Computed values

DFT-r2SCAN run on orthorhombic platinum ruthenium telluride (PtRuTe₄) [Pmn2₁] finished: E_f = -0.29 eV atom⁻¹
r2SCAN+U run on monoclinic strontium chromium tungsten oxide (Sr₂CrWO₆) [C2/m] finished: E_f = -2.79 eV atom⁻¹
r2SCAN+U run on rhombohedral lithium cobalt manganese oxide (Li₂Co₃MnO₈) [R3̄m] finished: E_f = -1.61 eV atom⁻¹
DFT-r2SCAN run on orthorhombic niobium cobalt carbide (NbCoC) [Pnma] finished: E_f = -0.16 eV atom⁻¹
r2SCAN+U run on Ba3La2Fe3O12 [P1] finished: E_f = -2.54 eV atom⁻¹
r2SCAN+rVV10 run on PtC6BiTe [P3m1] finished: E_f = -0.06 eV atom⁻¹
DFT-r2SCAN run on monoclinic niobium vanadium oxide (Nb₂V₄O₁₃) [Cm] finished: E_f = -2.69 eV atom⁻¹
r2SCAN+U run on tetragonal FeO(SeO₄) [P4/n] finished: E_f = -0.82 eV atom⁻¹
r2SCAN+rVV10 run on monoclinic In₂Po₂Te [Cc] finished: E_f = -0.31 eV atom⁻¹
DFT-r2SCAN run on monoclinic KLi(N₃)₂ [C2/c] finished: E_f = -0.17 eV atom⁻¹
DFT-r2SCAN run on monoclinic KBi₃O₄F₂ [Cm] finished: E_f = -1.75 eV atom⁻¹
r2SCAN+rVV10 run on tetragonal manganese aluminum telluride (MnAl₂Te₄) [P4̄2m] finished: E_f = -0.54 eV atom⁻¹
DFT-r2SCAN run on cubic Hf₃ZrBN₃ [Pm3̄m] finished: E_f = -1.68 eV atom⁻¹
DFT-PBE run on BaRu2Rh2B4 [P-4] finished: E_f = -0.34 eV atom⁻¹
r2SCAN+rVV10 run on monoclinic lithium copper oxide (LiCuO₂) [C2/m] finished: E_f = -1.29 eV atom⁻¹
DFT-r2SCAN run on SnIrO4 [I41md] finished: E_f = -1.34 eV atom⁻¹
DFT-r2SCAN run on cubic intermetallic AuCd [Fm3̄m] finished: E_f = -0.07 eV atom⁻¹; vs measured: AuCd (phase not stated): formation enthalpy = -9.28 kcal/mol (298.15 K)
DFT-r2SCAN run on cubic barium magnesium silicide (BaMgSi) [P2₁3] finished: E_f = -0.39 eV atom⁻¹
DFT-PBE run on tetragonal chromium manganese boride (Cr₅MnB₄) [P4/m], treated as non-magnetic finished: E_f = -0.43 eV atom⁻¹
r2SCAN+U run on Ba2VO4 [P21/c] finished: E_f = -2.96 eV atom⁻¹
DFT-r2SCAN run on monoclinic manganese gold telluride (MnAuTe₄) [P2/m] finished: E_f = -0.24 eV atom⁻¹
r2SCAN+U run on rhombohedral mercury chromium oxide (HgCr₂O₇) [R3̄c] finished: E_f = -1.35 eV atom⁻¹
DFT-HSE06 run on tetragonal lanthanum platinum oxide (La₂PtO₂) [I4/mmm] finished: E_f = -2.65 eV atom⁻¹
DFT-PBE run on monoclinic KScSi₂O₆ [C2/c] finished: E_f = -2.87 eV atom⁻¹
DFT-r2SCAN run on orthorhombic yttrium iridium germanide (Y₄IrGe₃) [Pmm2] finished: E_f = -0.94 eV atom⁻¹
DFT-r2SCAN run on orthorhombic sodium copper titanium fluoride (NaCuTiF₇) [Imma] finished: E_f = -3.01 eV atom⁻¹
r2SCAN+U run on cubic barium chromium americium oxide (Ba₂CrAmO₆) [Fm3̄m] finished: E_f = -2.89 eV atom⁻¹
DFT-r2SCAN run on MgAu4Sn5 [R3m] finished: E_f = -0.17 eV atom⁻¹
DFT-r2SCAN run on rhombohedral promethium lutetium oxide (PmLuO₃) [R3c] finished: E_f = -3.74 eV atom⁻¹
r2SCAN+rVV10 run on cubic thallium titanium chloride (Tl₂TiCl₆) [Fm3̄m] finished: E_f = -1.68 eV atom⁻¹; vs measured: formation enthalpy = -1330 kJ/mol
DFT-PBE run on Hf2Pd2In [P42/mnm] finished: E_f = -0.63 eV atom⁻¹
DFT-PBE run on monoclinic calcium lanthanum tin oxide (CaLa₂SnO₆) [P2₁/c] finished: E_f = -2.83 eV atom⁻¹